Simulation summary

tetragonal Mn3PtN [#129] was studied in HSE06 hybrid DFT, where its calculated Eg equals 0.00 eV.
NH4F [P-43m] was studied in diffusion Monte Carlo on cohesion (with LDA's fixed nodes, against r²SCAN+rVV10), where its change in cohesive energy on going from DFT to diffusion QMC equals -0.03 eV/atom.
BiAsTeS2 [P21/c] was studied in r²SCAN+D4, where its mean atomic volume equals 27.4 Å³/atom.
Within r2SCAN meta-GGA, dolomite-type SrMg(CO3)2 is found to have a mean atomic volume of 11.5 Å³/atom.
MnBr2 [P-3m1] (double counting: following, kelvin: 600) was studied in PBEsol+DMFT at 600 K, where its relative DMFT spectral weight of the magnetic ions at the poorer gap edge (taken as 0 for no gap or a gap set by a wide band) equals 39 %.
vacancy-ordered double perovskite cesium hexachlorostannate(IV) [#225] was studied in DFT (PBE), where its calculated density equals 3.19 g cm⁻³ and its cohesive energy equals 3.03 eV/atom.
tetragonal Li3Fe5S8 [#81] was studied in r²SCAN+rVV10, where its maximum local magnetic moment equals 3.44 μB, its saturation magnetisation μ_0M_s equals 0.11 T and its energy advantage of parallel spin alignment over the best alternative arrangement equals -352 meV per magnetic atom.
Within evGW0, rhombohedral Mg2HfTiO6 [#146] is found to have a calculated Eg of 6.82 eV.
cubic CeCr3Re4O12 [#204] was studied in r²SCAN+U, where its mean atomic volume equals 11.2 Å³/atom.
Within DFT (PBE), monoclinic Hf2SbS5Br [#7] is found to have a formation enthalpy of -1.17 eV/atom.
Zr2Ir [I4/mcm] (compare: structure) was studied in BEEF-vdW, where its energy of formation ΔEf at the BEEF-vdW level equals -0.658 eV/atom, its Bayesian error estimate for the energy of formation (BEEF-vdW) equals 0.103 eV/atom, its standard deviation σ of ΔE vs. the lower-energy crystal structure in the trial report equals 35 meV/atom and its fraction of the ensemble placing it below the lower-energy structure in its trial report equals 41 %.
tetragonal K2BaSnTe4 [#121] was studied in HSE06 hybrid DFT, where its calculated Eg equals 1.57 eV.
beta2-Na2ThF6 was studied in HSE06 hybrid DFT, where its magnetization M equals 0.00 μ_B/atom.
tetragonal Rb2NaMoF6 [#123] was studied in r²SCAN+U, where its calculated density equals 4.15 g cm⁻³ and its energy relative to the most stable decomposition products equals 66 meV/atom. When Rb2NaMoF6 (elpasolite, Fm-3m) is measured, the density is 4.13 g/cm³ (powder).
Within r2SCAN meta-GGA, Os2MnGe [Fm-3m] is found to have a formation enthalpy of -0.03 eV/atom.
Within r2SCAN meta-GGA, rhombohedral NaMgSCl7 [#146] is found to have a calculated Eg of 3.05 eV.
Within r2SCAN meta-GGA, hexagonal ScNiAs [#189] is found to have a calculated Eg of 0.00 eV.
Within r2SCAN meta-GGA, BeCrN2 [R3m] is found to have a formation enthalpy of -0.77 eV/atom.
rhombohedral Li3Fe(O2)3 [#148] was studied in r²SCAN+U, where its formation enthalpy equals -1.26 eV/atom.
Within r2SCAN meta-GGA, orthorhombic YAlGeO5 [#55] is found to have a mean atomic volume of 10.6 Å³/atom.
cubic CsKAu2 [#225] was studied in HSE06 hybrid DFT, where its calculated lowest direct bandgap equals 1.78 eV.
Within r2SCAN meta-GGA, orthorhombic sodium tetrafluoroaluminate [#63] is found to have a magnetization M of 0.00 μ_B/atom.
Within r²SCAN+rVV10, trigonal LuHgAsTe [#156] is found to have a B0 of 60 GPa.
cubic Sc4Ir7Sn6 [#229] was studied in DFT (PBE), where its calculated Eg equals 0.00 eV.